Relaxed structures from a DFT study of Cu on Si's site at the Si core of the Frank partial of vacancy type in SiC (P63mc)

They can include metastable forms and reference structures, such as a clean host or a free molecule. Learned potentials proposed many of the starting structures, and made any amorphous part.

The defect in the dipole's cell (C360CuSi359, charge -3), relaxed in r2SCAN:
720
Lattice="15.9459 -19.0004 0.0069 16.0182 19.0004 0.1043 0 0 12.3107" pbc="T T T"
Si 19.473 -8.432 0.045
C 14.196 -6.487 0.045
Si 24.797 -8.035 0.066
C 19.48 -6.548 0.062
Si 15.984 -5.927 0.059
Si 21.237 -5.859 0.068
C 16.032 -4.058 0.088
C 21.252 -4.001 0.08
C 10.71 -3.707 0.061
Si 17.801 -3.432 0.09
Si 12.551 -3.336 0.091
Si 22.994 -3.298 0.075
C 17.874 -1.562 0.116
C 23.151 -1.42 0.078
Si 16.139 -0.932 0.132
Si 21.358 -0.898 0.095
C 21.217 0.917 0.103
Si 24.455 1.253 0.088
Si 19.523 1.548 0.118
C 8.986 2.863 0.115
C 14.291 3.41 0.145
C 19.481 3.424 0.108
Si 10.733 3.745 0.144
Si 21.252 3.979 0.095
Si 16.035 4.055 0.129
C 10.687 5.603 0.109
Si 7.115 5.746 0.064
C 16.008 5.931 0.108
Si 12.458 6.376 0.109
Si 17.774 6.568 0.1
C 7.126 7.651 0.063
C 12.467 8.253 0.092
C 17.766 8.464 0.085
Si 10.659 8.685 0.085
Si 15.992 9.078 0.086
C 10.662 10.562 0.069
C 12.691 -1.51 0.167
Si 10.982 -0.87 0.222
C 16.122 0.932 0.159
Si 14.391 1.55 0.185
C 11.041 0.918 0.279
Si 9.222 1.022 0.389
Si 6.351 0.23 1.224
C 7.998 -3.318 1.407
Si 4.454 -2.307 1.425
C 4.492 -0.357 1.354
Si 0.782 0.321 1.448
C 25.364 0.349 1.424
C 16.783 -16.754 1.486
C 18.617 -14.201 1.525
C 13.233 -14.037 1.518
Si 15.023 -13.491 1.525
Si 20.402 -13.519 1.549
C 15.042 -11.569 1.547
C 9.73 -11.098 1.527
Si 13.281 -10.826 1.543
C 7.944 -8.386 1.506
Si 11.512 -8.149 1.542
C 6.165 -5.674 1.481
Si 7.97 -5.227 1.465
C 2.628 -2.902 1.457
Si 22.263 1.503 1.549
C 6.347 2.285 1.48
Si 2.657 2.876 1.478
C 20.4 -11.59 1.574
Si 18.606 -10.996 1.563
C 18.597 -9.097 1.578
C 13.265 -8.929 1.556
C 23.923 -8.751 1.603
Si 16.829 -8.455 1.575
Si 22.117 -8.305 1.594
C 16.845 -6.566 1.595
C 22.115 -6.444 1.604
C 11.52 -6.264 1.556
Si 18.613 -5.932 1.603
Si 13.34 -5.832 1.586
Si 23.864 -5.708 1.606
C 18.649 -4.062 1.624
C 13.399 -3.982 1.626
C 23.839 -3.903 1.608
Si 15.186 -3.416 1.632
Si 20.407 -3.393 1.624
Si 9.817 -3.012 1.603
Si 25.483 -2.965 1.615
C 29.112 -2.935 1.594
C 20.498 -1.537 1.644
Si 24.253 -1.062 1.608
C 30.902 -0.307 1.574
Si 27.179 0.5 1.568
C 27.367 2.51 1.604
Si 29.169 3.017 1.607
Si 8.035 3.306 1.628
C 22.091 3.361 1.617
Si 23.886 3.778 1.63
C 8.027 5.216 1.615
C 23.925 5.656 1.608
C 18.641 5.93 1.639
Si 25.745 5.988 1.625
Si 9.776 6.098 1.64
Si 15.127 6.536 1.644
Si 20.424 6.496 1.631
C 9.796 7.98 1.625
Si 7.981 8.375 1.605
C 15.121 8.423 1.628
C 20.417 8.388 1.62
Si 23.992 8.714 1.617
Si 13.329 8.944 1.627
Si 18.658 9.073 1.621
C 13.317 10.841 1.612
C 18.641 10.975 1.608
Si 11.508 11.306 1.606
Si 22.202 11.411 1.605
Si 16.857 11.633 1.607
C 11.494 13.214 1.598
C 16.841 13.555 1.594
Si 13.212 14.096 1.596
Si 18.636 14.173 1.585
Si 14.967 16.757 1.579
C 15.277 -1.553 1.67
Si 13.553 -0.915 1.703
Si 18.748 -0.93 1.653
C 13.565 0.927 1.733
C 18.713 0.932 1.684
Si 16.977 1.561 1.692
C 11.677 3.321 1.694
C 16.898 3.439 1.668
Si 13.411 3.99 1.68
Si 18.654 4.048 1.654
C 13.37 5.841 1.651
C 9.95 -1.18 1.79
Si 11.828 1.506 1.792
C 8.763 -0.07 2.038
C 7.282 -0.561 2.607
Si 7.179 -2.512 2.901
Si 3.56 0.304 2.928
C 14.042 -16.695 3.034
Si 15.863 -16.102 3.032
Si 8.846 -7.853 3.045
C 8.832 -5.949 3.022
Si 5.312 -4.95 3.013
C 5.346 -3.003 2.974
C 1.721 -0.325 2.974
C 3.585 2.237 3.007
Si 5.399 2.907 3.029
C 15.913 -14.173 3.058
Si 17.707 -13.558 3.068
Si 12.367 -13.31 3.06
C 17.717 -11.637 3.095
C 12.383 -11.384 3.078
Si 15.939 -10.97 3.09
Si 21.263 -10.885 3.121
Si 10.633 -10.575 3.068
C 15.935 -9.073 3.108
C 21.251 -9.001 3.128
C 10.6 -8.676 3.075
Si 14.177 -8.366 3.101
Si 19.473 -8.433 3.123
Si 24.798 -8.038 3.144
C 14.196 -6.487 3.123
C 19.48 -6.548 3.14
C 24.8 -6.175 3.144
Si 15.984 -5.927 3.137
Si 21.238 -5.86 3.144
Si 10.661 -5.573 3.094
Si 26.521 -5.255 3.145
C 10.709 -3.707 3.138
Si 23 -3.305 3.148
C 26.501 -3.346 3.144
Si 28.157 -2.322 3.135
C 23.165 -1.433 3.149
C 28.085 -0.283 3.122
Si 29.951 0.347 3.12
Cu 24.581 1.213 3.083
Si 26.484 3.269 3.149
C 5.381 4.87 3.08
Si 7.115 5.746 3.142
C 7.126 7.651 3.141
C 10.663 10.561 3.147
C 21.303 10.846 3.146
C 15.973 10.981 3.149
Si 14.172 11.556 3.148
Si 19.538 11.584 3.143
C 14.146 13.494 3.137
C 19.528 13.506 3.126
Si 15.925 14.19 3.131
C 15.905 16.116 3.118
Si 17.724 16.751 3.1
C 16.033 -4.058 3.165
C 21.255 -4.001 3.157
Si 17.802 -3.432 3.166
Si 12.55 -3.336 3.168
C 17.876 -1.562 3.189
C 12.69 -1.511 3.244
Si 16.141 -0.934 3.207
Si 21.399 -0.896 3.177
C 16.126 0.93 3.227
C 21.412 0.936 3.207
Si 19.626 1.549 3.204
C 8.986 2.863 3.192
C 24.653 3.154 3.158
C 14.294 3.41 3.221
C 19.506 3.42 3.191
Si 10.732 3.745 3.221
Si 21.277 3.961 3.18
Si 16.038 4.055 3.204
C 26.596 5.239 3.158
C 10.687 5.603 3.187
C 21.281 5.841 3.169
C 16.01 5.93 3.184
Si 23.082 6.319 3.157
Si 12.458 6.376 3.186
Si 17.776 6.566 3.176
C 23.074 8.206 3.157
C 12.467 8.253 3.169
C 17.767 8.462 3.162
Si 10.659 8.684 3.162
Si 21.323 8.949 3.156
Si 15.992 9.078 3.163
Si 10.981 -0.87 3.299
Si 14.395 1.55 3.257
C 11.04 0.918 3.356
Si 9.221 1.022 3.467
Si 6.35 0.23 4.302
C 4.492 -0.358 4.431
Si 7.97 -5.227 4.543
C 7.998 -3.318 4.484
C 2.628 -2.902 4.535
Si 4.454 -2.307 4.503
Si 0.783 0.321 4.527
C 16.783 -16.754 4.564
C 18.617 -14.201 4.603
C 13.233 -14.037 4.595
Si 15.024 -13.491 4.601
Si 20.402 -13.519 4.627
C 15.042 -11.569 4.624
C 9.731 -11.097 4.605
Si 18.606 -10.996 4.64
Si 13.282 -10.826 4.619
C 13.265 -8.929 4.634
C 7.944 -8.386 4.585
Si 11.512 -8.149 4.619
C 11.52 -6.264 4.633
C 6.165 -5.674 4.558
C 6.347 2.285 4.558
Si 2.657 2.876 4.556
C 20.4 -11.59 4.652
C 18.597 -9.097 4.656
C 23.923 -8.751 4.681
Si 16.829 -8.455 4.652
Si 22.117 -8.305 4.672
C 16.845 -6.566 4.673
C 22.115 -6.444 4.682
Si 18.614 -5.931 4.681
Si 13.34 -5.832 4.663
Si 23.865 -5.71 4.683
C 18.65 -4.061 4.7
C 13.399 -3.982 4.703
C 23.84 -3.904 4.687
Si 15.186 -3.416 4.708
Si 20.407 -3.392 4.697
Si 9.817 -3.012 4.681
Si 25.486 -2.971 4.677
C 29.113 -2.936 4.675
C 15.277 -1.553 4.745
C 20.5 -1.534 4.712
Si 24.262 -1.07 4.668
Si 18.75 -0.93 4.725
C 30.903 -0.307 4.656
Si 27.193 0.499 4.675
C 18.722 0.933 4.734
C 27.37 2.511 4.685
Si 29.172 3.018 4.68
Si 8.035 3.306 4.706
C 16.899 3.439 4.741
C 22.095 3.36 4.744
Si 23.886 3.791 4.681
Si 18.656 4.047 4.729
C 8.027 5.216 4.693
C 23.925 5.662 4.705
C 13.37 5.841 4.728
C 18.642 5.929 4.714
Si 25.746 5.99 4.695
Si 9.776 6.098 4.718
Si 15.127 6.536 4.72
Si 20.424 6.496 4.706
C 9.796 7.98 4.703
Si 7.981 8.375 4.683
C 15.121 8.423 4.705
C 20.417 8.388 4.696
Si 23.992 8.715 4.697
Si 13.329 8.944 4.705
Si 18.658 9.072 4.697
C 13.317 10.841 4.69
C 18.641 10.975 4.685
Si 11.508 11.306 4.686
Si 22.202 11.411 4.683
Si 16.857 11.633 4.685
C 11.495 13.214 4.68
C 16.841 13.555 4.672
Si 13.212 14.096 4.676
Si 18.636 14.173 4.662
Si 14.968 16.757 4.658
Si 13.553 -0.915 4.778
C 25.379 0.354 4.759
C 13.564 0.927 4.805
Si 16.982 1.561 4.75
C 11.677 3.321 4.77
Si 13.411 3.99 4.755
C 9.949 -1.18 4.868
Si 11.828 1.506 4.867
Si 22.263 1.506 4.861
C 8.763 -0.07 5.115
C 7.282 -0.561 5.685
Si 7.179 -2.512 5.979
Si 3.561 0.304 6.006
C 14.045 -16.692 6.112
Si 15.865 -16.101 6.109
C 15.914 -14.172 6.136
Si 17.708 -13.557 6.146
Si 12.376 -13.302 6.136
Si 10.633 -10.575 6.145
Si 8.846 -7.853 6.123
C 8.833 -5.949 6.099
Si 5.312 -4.95 6.09
C 5.346 -3.003 6.051
C 1.721 -0.325 6.052
Si 24.496 1.258 6.082
C 3.585 2.237 6.085
Si 5.4 2.907 6.107
C 17.717 -11.637 6.173
C 12.385 -11.381 6.155
Si 15.939 -10.97 6.167
Si 21.263 -10.885 6.199
C 15.935 -9.073 6.185
C 21.251 -9 6.206
C 10.6 -8.676 6.153
Si 14.177 -8.366 6.178
Si 19.473 -8.432 6.201
Si 24.797 -8.036 6.223
C 14.196 -6.487 6.2
C 19.48 -6.547 6.218
C 24.799 -6.172 6.224
Si 15.984 -5.927 6.214
Si 21.238 -5.859 6.221
Si 10.661 -5.573 6.172
Si 26.517 -5.249 6.223
C 16.032 -4.058 6.242
C 21.253 -4 6.234
C 10.71 -3.707 6.216
Si 17.801 -3.432 6.241
Si 12.551 -3.336 6.246
Si 22.997 -3.301 6.222
C 26.492 -3.329 6.222
Si 28.16 -2.316 6.214
C 23.157 -1.421 6.216
C 28.107 -0.274 6.214
Si 29.962 0.351 6.207
C 24.704 3.101 6.222
Si 26.538 3.313 6.219
C 5.382 4.87 6.158
C 26.603 5.251 6.235
Si 7.115 5.746 6.22
Si 23.075 6.325 6.237
C 7.126 7.652 6.219
C 23.072 8.21 6.238
C 12.467 8.253 6.247
C 17.767 8.463 6.238
Si 10.659 8.685 6.24
Si 21.321 8.951 6.234
Si 15.992 9.078 6.24
C 10.662 10.562 6.225
C 21.302 10.847 6.223
C 15.973 10.981 6.227
Si 14.172 11.557 6.226
Si 19.538 11.584 6.221
C 14.146 13.494 6.216
C 19.528 13.507 6.204
Si 15.925 14.189 6.209
C 15.906 16.116 6.196
Si 17.724 16.751 6.178
C 17.874 -1.561 6.261
C 12.691 -1.51 6.32
Si 16.139 -0.932 6.28
Si 21.366 -0.9 6.261
C 16.124 0.932 6.292
C 21.25 0.92 6.327
Si 19.54 1.547 6.298
Si 14.392 1.55 6.327
C 8.986 2.863 6.269
C 14.291 3.41 6.296
C 19.486 3.423 6.275
Si 10.732 3.745 6.298
Si 21.254 3.978 6.268
Si 16.036 4.055 6.278
C 10.687 5.603 6.264
C 16.009 5.93 6.26
C 21.272 5.851 6.251
Si 12.458 6.376 6.263
Si 17.774 6.567 6.251
Si 10.981 -0.87 6.376
C 11.04 0.918 6.432
Si 9.221 1.022 6.544
Si 6.352 0.23 7.38
C 4.493 -0.357 7.509
C 16.784 -16.753 7.642
C 6.165 -5.674 7.636
Si 7.97 -5.226 7.62
C 7.999 -3.317 7.562
C 2.629 -2.902 7.612
Si 4.455 -2.307 7.581
Si 0.786 0.321 7.606
C 6.348 2.285 7.636
Si 2.658 2.876 7.634
C 18.617 -14.201 7.681
C 13.233 -14.036 7.673
Si 15.025 -13.49 7.679
Si 20.403 -13.519 7.705
C 15.042 -11.568 7.702
C 20.4 -11.59 7.73
C 9.729 -11.098 7.682
Si 18.606 -10.996 7.718
Si 13.282 -10.824 7.697
C 18.597 -9.097 7.734
C 13.266 -8.928 7.712
Si 16.829 -8.455 7.73
C 7.945 -8.385 7.663
Si 22.118 -8.302 7.749
Si 11.512 -8.149 7.697
C 11.52 -6.264 7.711
Si 13.34 -5.831 7.741
Si 24.216 -1.058 7.75
C 30.908 -0.307 7.737
C 25.247 0.491 7.725
Si 27.166 0.526 7.733
C 16.841 13.555 7.749
Si 18.637 14.173 7.74
Si 14.969 16.757 7.737
C 23.923 -8.75 7.759
C 16.844 -6.567 7.751
C 22.117 -6.438 7.759
Si 18.612 -5.933 7.758
Si 23.866 -5.699 7.761
C 18.646 -4.064 7.778
C 13.399 -3.981 7.78
C 23.843 -3.887 7.764
Si 15.186 -3.415 7.785
Si 20.401 -3.398 7.776
Si 9.818 -3.012 7.758
Si 25.486 -2.946 7.76
C 29.112 -2.935 7.754
C 15.277 -1.551 7.821
C 20.484 -1.546 7.793
Si 18.733 -0.931 7.804
C 18.661 0.929 7.822
Si 16.945 1.562 7.834
C 27.368 2.522 7.76
Si 29.178 3.02 7.759
Si 8.036 3.306 7.783
C 11.676 3.321 7.847
C 16.886 3.441 7.82
C 22.085 3.359 7.808
Si 23.879 3.778 7.765
Si 13.41 3.99 7.832
Si 18.64 4.053 7.809
C 8.028 5.216 7.771
C 23.928 5.644 7.77
C 13.369 5.841 7.805
C 18.636 5.934 7.794
Si 25.748 5.993 7.775
Si 9.776 6.098 7.796
Si 15.126 6.536 7.797
Si 20.417 6.502 7.786
C 9.796 7.98 7.781
Si 7.981 8.376 7.761
C 15.121 8.423 7.782
C 20.414 8.392 7.775
Si 23.991 8.717 7.775
Si 13.328 8.945 7.782
Si 18.655 9.074 7.775
C 13.317 10.842 7.767
C 18.64 10.976 7.763
Si 11.507 11.308 7.763
Si 22.202 11.412 7.76
Si 16.857 11.633 7.763
C 11.493 13.219 7.757
Si 13.213 14.097 7.754
C 9.951 -1.179 7.946
Si 13.553 -0.914 7.855
C 13.564 0.928 7.88
Si 11.828 1.506 7.943
Si 22.155 1.492 7.904
C 8.764 -0.07 8.193
C 7.283 -0.561 8.762
C 5.346 -3.003 9.129
Si 7.18 -2.511 9.056
C 1.726 -0.325 9.129
Si 3.563 0.304 9.084
C 14.042 -16.692 9.189
Si 15.865 -16.101 9.187
C 15.913 -14.172 9.214
Si 17.708 -13.557 9.224
Si 12.375 -13.302 9.216
C 12.384 -11.382 9.233
Si 15.94 -10.97 9.246
Si 10.632 -10.575 9.224
C 10.6 -8.676 9.23
Si 8.846 -7.852 9.201
C 8.833 -5.948 9.177
Si 10.662 -5.572 9.249
Si 5.312 -4.949 9.168
Si 24.42 1.273 9.245
C 3.586 2.237 9.163
Si 5.4 2.907 9.184
C 5.382 4.87 9.236
C 17.717 -11.637 9.25
Si 21.263 -10.884 9.276
C 15.935 -9.073 9.263
C 21.251 -8.998 9.283
Si 14.177 -8.366 9.256
Si 19.473 -8.432 9.278
Si 24.797 -8.033 9.3
C 14.196 -6.487 9.278
C 19.48 -6.547 9.295
C 24.798 -6.168 9.3
Si 15.983 -5.927 9.292
Si 21.238 -5.858 9.3
Si 26.515 -5.246 9.302
C 16.03 -4.058 9.32
C 21.253 -4 9.312
C 10.71 -3.706 9.294
Si 17.798 -3.433 9.321
Si 12.552 -3.335 9.324
Si 22.994 -3.297 9.304
C 26.487 -3.325 9.301
Si 28.152 -2.32 9.29
C 17.868 -1.564 9.343
C 23.146 -1.412 9.302
Si 21.347 -0.899 9.335
C 28.064 -0.27 9.276
Si 29.95 0.352 9.276
C 8.987 2.863 9.348
C 24.694 3.107 9.302
Si 26.53 3.311 9.304
C 19.477 3.425 9.348
Si 21.248 3.979 9.341
C 26.6 5.249 9.314
C 10.687 5.603 9.342
Si 7.116 5.746 9.297
C 16.006 5.932 9.339
C 21.27 5.852 9.325
Si 23.076 6.315 9.314
Si 12.458 6.376 9.342
Si 17.771 6.57 9.331
C 7.126 7.652 9.297
C 23.074 8.202 9.312
C 12.467 8.253 9.325
C 17.765 8.465 9.317
Si 10.659 8.686 9.318
Si 21.321 8.95 9.311
Si 15.991 9.079 9.318
C 10.661 10.564 9.302
C 21.303 10.847 9.301
C 15.972 10.982 9.305
Si 14.172 11.557 9.304
Si 19.538 11.584 9.299
C 14.147 13.494 9.293
C 19.528 13.506 9.282
Si 15.926 14.189 9.287
C 15.907 16.115 9.273
Si 17.726 16.751 9.255
C 12.693 -1.509 9.399
Si 16.134 -0.932 9.361
C 16.106 0.932 9.379
C 21.189 0.917 9.378
Si 19.499 1.55 9.366
Si 14.382 1.551 9.41
C 14.286 3.411 9.375
Si 10.733 3.745 9.377
Si 16.029 4.057 9.359
Si 10.983 -0.87 9.454
C 11.043 0.919 9.511
Si 9.223 1.022 9.622
Si 6.352 0.23 10.458
C 7.999 -3.317 10.64
C 4.493 -0.357 10.587
C 16.783 -16.753 10.719
C 7.944 -8.386 10.739
C 6.165 -5.674 10.714
Si 7.97 -5.226 10.698
C 2.629 -2.902 10.69
Si 4.455 -2.307 10.659
Si 0.785 0.321 10.679
C 6.348 2.285 10.713
Si 2.658 2.876 10.711
C 18.617 -14.201 10.758
C 13.233 -14.036 10.751
Si 15.025 -13.491 10.757
Si 20.403 -13.519 10.782
C 15.042 -11.568 10.78
C 20.4 -11.59 10.807
C 9.729 -11.099 10.76
Si 18.605 -10.996 10.795
Si 13.282 -10.824 10.776
C 18.597 -9.097 10.811
C 13.266 -8.928 10.789
C 23.923 -8.75 10.836
Si 16.829 -8.456 10.808
Si 22.118 -8.302 10.827
Si 11.512 -8.149 10.775
C 16.843 -6.567 10.828
C 22.117 -6.438 10.838
C 11.52 -6.264 10.789
Si 18.611 -5.933 10.836
Si 13.34 -5.831 10.819
Si 23.865 -5.698 10.84
C 23.842 -3.886 10.843
Si 9.818 -3.012 10.836
Si 25.483 -2.94 10.843
C 29.111 -2.934 10.828
Si 24.212 -1.049 10.841
C 30.906 -0.307 10.805
C 25.252 0.491 10.776
Si 27.164 0.524 10.817
C 27.368 2.522 10.837
Si 29.177 3.02 10.838
C 8.028 5.216 10.848
Si 7.981 8.376 10.838
C 13.316 10.843 10.845
C 18.64 10.976 10.841
Si 11.507 11.309 10.84
Si 22.202 11.412 10.838
Si 16.857 11.633 10.84
C 11.493 13.219 10.833
C 16.841 13.555 10.827
Si 13.213 14.097 10.83
Si 18.637 14.173 10.818
Si 14.968 16.757 10.811
C 18.645 -4.064 10.856
C 13.399 -3.981 10.859
Si 15.186 -3.415 10.865
Si 20.401 -3.399 10.855
C 15.278 -1.551 10.903
C 20.481 -1.548 10.872
Si 13.554 -0.914 10.936
Si 18.731 -0.931 10.884
C 18.652 0.929 10.903
Si 22.163 1.481 10.885
Si 16.94 1.562 10.916
Si 8.036 3.306 10.861
C 11.676 3.321 10.927
C 16.884 3.441 10.898
C 22.083 3.357 10.871
Si 23.876 3.775 10.855
Si 13.41 3.99 10.913
Si 18.639 4.054 10.885
C 23.928 5.642 10.851
C 13.369 5.841 10.884
C 18.635 5.934 10.871
Si 25.748 5.991 10.858
Si 9.776 6.098 10.873
Si 15.126 6.536 10.877
Si 20.417 6.503 10.863
C 9.796 7.98 10.858
C 15.121 8.423 10.861
C 20.414 8.392 10.852
Si 23.991 8.716 10.851
Si 13.328 8.945 10.861
Si 18.655 9.074 10.853
C 9.951 -1.179 11.023
C 13.565 0.928 10.966
Si 11.828 1.506 11.025
C 8.765 -0.07 11.271
C 7.283 -0.561 11.84
Si 7.18 -2.512 12.134
Si 5.312 -4.949 12.246
C 5.346 -3.003 12.207
C 1.721 -0.325 12.206
Si 3.561 0.304 12.161
C 3.585 2.237 12.241
C 14.043 -16.691 12.267
Si 15.864 -16.101 12.265
C 15.913 -14.172 12.291
Si 17.707 -13.557 12.301
Si 12.374 -13.303 12.295
C 17.717 -11.637 12.328
C 12.385 -11.381 12.31
Si 15.939 -10.97 12.324
Si 10.633 -10.576 12.303
C 15.935 -9.073 12.341
C 10.6 -8.676 12.308
Si 14.177 -8.366 12.334
Si 8.846 -7.853 12.278
C 8.833 -5.949 12.255
Si 10.661 -5.573 12.327
C 28.103 -0.272 12.342
Si 29.957 0.352 12.346
Si 5.4 2.907 12.262
C 5.382 4.87 12.313
Si 17.724 16.751 12.333
Si 21.263 -10.885 12.354
C 21.251 -9 12.36
C 24.799 -6.171 12.376
Si 26.516 -5.246 12.379
C 26.489 -3.326 12.379
Si 28.156 -2.314 12.367
C 24.703 3.099 12.384
Si 26.533 3.308 12.387
C 26.602 5.249 12.393
C 21.271 5.852 12.398
Si 23.075 6.322 12.391
C 23.072 8.208 12.387
Si 21.321 8.95 12.389
C 21.302 10.847 12.379
C 15.972 10.981 12.382
Si 14.172 11.557 12.381
Si 19.538 11.584 12.377
C 14.146 13.494 12.37
C 19.528 13.507 12.36
Si 15.925 14.19 12.364
C 15.905 16.116 12.35
